DD-r²SCAN run on wurtzite AlN [P63mc], Hf on Al's site next to Si on Al's site, in its lowest form at each charge (remark: not checked against measurements) finished: transition level above valence band (+1/0) = 5.26 eV, pressure coefficient of the transition level's height above the valence band (+1/0) = 15 meV/GPa, pressure coefficient of the transition level's depth below the conduction band (+1/0) = 29 meV/GPa
HSE06 on r²SCAN geometries run on amorphous multicomponent oxide with In, Ga and Zn cations in a mole ratio of 5:1:6, Zn atom (bonded to 4 O; to 5 O without the defect; 2.68 Å from the defect) at an O vacancy with one H 2.7 Å away (charge -1; as H on metal; the missing O was bonded to 2 In and 2 Zn; the metals nearest to the vacant site are In at 1.7 Å, Zn at 1.9 Å, In at 2.0 Å, Zn at 2.7 Å and Ga at 3.6 Å) (remark: such values missed their lab check; a learned potential made the glass; it may ionize in a larger cell; metals trap two of the electrons, and in HSE06 such forms are almost never as stable as charge +1) finished: quadrupole coupling C_Q of ⁶⁷Zn = -19.4 MHz
r²SCAN + harmonic transition-state theory run on pentatitanium trisilicide [P6_3/mcm], interstitial He diffusion, in the (001) plane, where transport is slowest (remark: not checked against measurements) finished: log10 of the diffusivity in m²/s (100 °C) = -38.6, log10 of the diffusivity in m²/s (400 °C) = -23.7, log10 of the diffusivity in m²/s (800 °C) = -16.8, activation energy of diffusion (Arrhenius slope at 400 °C) = 2.47 eV, log10 of the diffusion prefactor D0 in m²/s (400 °C) = -5.2
PW6B95-D3(BJ)//ωB97X-D3(BJ) run on addition reaction Ta((CH3)3CN)(N(CH3)2)3(g) + SiH4(g) → Ta((CH3)3CNH)(N(CH3)2)3(SiH3)(g) (remark: not checked against measurements) finished: activation enthalpy at 298 K (from separated reactants, singlet path) = 111.9 kJ/mol
hybrid DFT (HSE06) run on wurtzite zinc monoxide, complex of Ag substituting for Zn and Na substituting for Zn, charge -1, spin 1/2, about Cs symmetry, nucleus: Na with 4 O at 2.17 to 2.25 Å, part of the defect, 2.96 Å from the atom with the most spin (remark: sensitive to the k-mesh; the isotropic part lacks core polarization) finished: principal ²³Na hyperfine value (smallest in size) = -3.21 MHz, principal ²³Na hyperfine value (middle in size) = -3.52 MHz, principal ²³Na hyperfine value (largest in size) = -5.03 MHz
hybrid DFT (HSE06) run on alpha-Al2O3 [R-3c], Ca on Al's site next to Ge on Al's site, in its lowest form at each charge (remark: not checked against measurements) finished: lowest principal value of the elastic dipole (positive if it expands the crystal) (charge 0) = 15.3 eV, middle principal value of the elastic dipole (positive if it expands the crystal) (charge 0) = 24.0 eV, highest principal value of the elastic dipole (positive if it expands the crystal) (charge 0) = 24.0 eV
binary-encounter-Bethe (BEB) theory on G0W0 levels//ωB97X-D3(BJ) run on gaseous Rh(NH2)(chd), name: amido(1,3-cyclohexadiene)rhodium (remark: not checked against measurements) finished: total electron-impact ionization cross section at 50 eV = 25.3 Å², total electron-impact ionization cross section at 70 eV = 26.5 Å², total electron-impact ionization cross section at 100 eV = 25.7 Å², total electron-impact ionization cross section at 200 eV = 20.4 Å², total electron-impact ionization cross section at 500 eV = 12.0 Å², total electron-impact ionization cross section at 1000 eV = 7.27 Å²
r²SCAN on r²SCAN+rVV10 geometries run on adsorbate-free Si(111) (2×2) surface with adatoms and rest atoms, In atom (in CH3In; bonded to C, and to 2 Si of the surface) of reacted InMe3 (split into CH3In (on Si) and 2 × CH3 (on Si)), adsorption density 0.65 nm⁻² (remark: the real surface's full reconstruction is left out; other products may be lower) finished: Bader charge of In (ground state) = 0.64 e, Bader charge of In (with the core hole, counting its charge) = 0.71 e, adsorbate's gain of Bader electrons with the core hole (which overstates the charge transfer) = 0.78
r²SCAN on r²SCAN+rVV10 geometries run on hydrogenated silicon-rich silicon nitride (SRN, a-SiN:H, H atomic fraction 13%) represented by Si52N56H16, one NH3 molecule, at one cell's bottleneck, in a ring of 10 Si and 6 N atoms, centred 1.33 Å from the nearest atom of the undisturbed glass, closest contact H to H 1.65 Å (remark: not checked against measurements; the glass is a bond-switching model; for the intact gas, which may also react with the glass; a lower path may be missing) finished: barrier to permeation (highest point of the easiest path through the glass, relative to the free gas) = 2.08 eV, barrier to diffusion (highest point of the easiest path through the glass, relative to the lowest site) = 2.25 eV
hybrid DFT (HSE06) run on V_O + N near the interface of a-HfO2 on a-Al2O3, 0.1 Å from interface 1 on the amorphous Al2O3 side (remark: one site in one model; the defect moves or rebonds away from this site; a lower structure may be missing; a nearby site is lower; a lower state of another sort isn't counted; includes a wider rearrangement of the stack; an unsure charge correction; its depth differs with its charge; not checked against measurements) finished: binding energy (positive if bound) relative to a free N atom (Fermi level at the VBM of amorphous HfO2) = 5.13 eV
DFT (r2SCAN) run on moly disilicide [I4/mmm], interstitial Pd atom finished: Bader charge of Pd = -2.40 e, magnetic moment of Pd = 0 μB, relaxation volume = 25.5 Å³, shortest Pd-Si distance = 2.17 Å, shortest Pd-Mo distance = 2.66 Å
HISS run on bixbyite yttrium sesquioxide, Co substituting for Y, Y site, CN = 6 (O), d_avg = 2.28 Å, M = 4 μB (q = 0), 3 μB (q = -1) (remark: such values missed their lab check) finished: vertical emission energy if radiative (electron capture at charge 0) = 2.78 eV, vertical photoionization energy (electron release from charge -1) = 5.36 eV
hybrid DFT (HSE06) run on monoclinic zirconium(IV) oxide, complex of Ge substituting for Zr and an interstitial F atom, charge 0, spin 1/2, about C1 symmetry, nucleus: O with 1 O at 2.07 Å and 3 Zr at 2.21 to 2.25 Å, part of the defect and with the most spin (remark: a lower, rearranged state exists) finished: net p spin on the atom (in its PAW sphere) = 0.524 electrons
rev-vdW-DF2 run on clean (110) facet of RuAl, ordered monolayer of the carboxylic acid C12H24O3 (R-COOH → RCOO* + ½ H2, R = 11-hydroxyundecyl), Γ = 5.32 molecules nm⁻², 2/cell (remark: this kind of calculation missed its lab check; r2SCAN+rVV10's magnetism here may be an artefact) finished: monolayer thickness (from the uncoated surface's top atom to the molecules', not counting H) = 16.5 Å
RPBE//rev-vdW-DF2 run on CH3C(CH)OH adsorbate on Ir(100) (remark: the same calculation in rev-vdW-DF2 missed its lab check) finished: formation energy (against CH4(g), H2O(g) and H2(g)) = 3.39 eV
CCSD(T)//ωB97X-D3(BJ) run on gas-phase proton-transfer reaction TiHBr3 + H2 → TiH2Br2 + HBr (remark: the same calculation in ωB97M-V missed its lab check on transition metals' reaction enthalpies) finished: reaction enthalpy at 298 K = 195.1 kJ/mol
r²SCAN+rVV10//rev-vdW-DF2 run on reaction AlH(CH3)I* → AlHI* + CH3* on Al/Cu-terminated θ-CuAl2(101) (remark: this method puts whole depositions too far uphill) finished: reaction energy (each species adsorbed separately) = 0.26 eV
RPBE on r²SCAN geometries run on Nb2N [P-31m], Ga on N's site, the lowest of the inequivalent sites, rich limits set by the pure elements or spontaneous vacancies, ignoring other compounds (remark: not checked against measurements) finished: solution energy (Nb-rich, Ga from bulk Ga) = 2.90 eV, solution energy (N-rich, Ga from bulk Ga) = 5.34 eV
RPBE on rescaled r²SCAN geometries run on molybdenum [Im-3m], interstitial-interstitial H–O complex, 108-site cell, d(H–O) = 2.38 Å, 1 host neighbor in common, CN(H–Mo) = 4, CN(O–Mo) = 4 (remark: not checked against measurements) finished: binding energy (positive if they attract) = 0.229 eV
LAK on r²SCAN geometries run on amorphous multicomponent oxide with In, Ga and Zn cations in a mole ratio of 2:3:1, O atom (bonded to 2 In and 2 Zn; 3.50 Å from the defect) at an O vacancy with one H 3.4 Å away (charge -1; as H on metal; the missing O was bonded to 2 In, 1 Ga and 1 Zn; the metals nearest to the vacant site are In at 1.5 Å, In at 1.8 Å, In at 2.6 Å, In at 2.8 Å and Ga at 3.4 Å) (remark: such values missed their lab check; a learned potential made the glass; metals trap two of the electrons, and in HSE06 such forms are almost never as stable as charge +1; the sign means little, as η is near 1) finished: quadrupole coupling C_Q of ¹⁷O = 1.19 MHz
DFT (r2SCAN) run on amorphous In-Ga-Zn oxide (In:Ga:Zn = 1:4:1), Ga atom (bonded to 4 O; 3.38 Å from the defect) at an O vacancy holding one H (charge +1; as H on metal; the missing O was bonded to 1 In and 2 Ga; nearest metals Ga at 2.1 Å, In at 2.5 Å, Ga at 2.6 Å, Ga at 3.2 Å and Ga at 3.4 Å) (remark: not checked against measurements; a learned potential made the glass; without the cell's charged background, about 0.2 eV higher per unit of positive charge; with the core hole its sign may differ) finished: initial-state Ga 1s binding-energy shift (relative to its element's mean in the defect-free film) = -0.39 eV, initial-state Ga 1s binding-energy shift (relative to the same atom without the defect) = 0.13 eV
r²SCAN-D4/SMD//B3LYP-D4 run on aqueous cleavage of the Ge-O bond of Ge(OH)3-OSiH3 (a cluster model of SiGe's oxide) by oxalic acid, associative pathway, 3 additional explicit waters, etchant concentration 1 mol/L (remark: this method missed its lab check; the change with temperature is unreliable) finished: log10 of the Eyring rate per bond in s⁻¹ (80 °C, 1 mol/L of etchant) = 5.4
r²SCAN+rVV10 run on amorphous Ta2O5 with 4.7 OH per nm², Mo atom (bonded to 2 O and 2 Cl, and to 2 O of the surface) of intact adsorbed MoO2Cl2, coverage 0.79 per nm² (remark: one small patch, and a learned potential made the glass; the surface is metastable, as it has a lower form) finished: shortest bond length Mo-O = 1.66 Å, longest bond length Mo-O = 1.77 Å, shortest bond length Mo-Cl = 2.36 Å, longest bond length Mo-Cl = 2.42 Å, shortest bond length Mo-O (to the surface) = 2.05 Å, longest bond length Mo-O (to the surface) = 2.39 Å
HISS run on monoclinic gallium sesquioxide, S substituting for O, O site, CN = 3 (Ga), d_avg = 1.91 Å, M = 0 μB (q = +2), 1 μB (q = +1) (remark: one charge is never the lowest (negative U); this method missed its lab check) finished: transition level above valence band (+2/+1) = 2.72 eV, transition level below conduction band (+2/+1) = 2.67 eV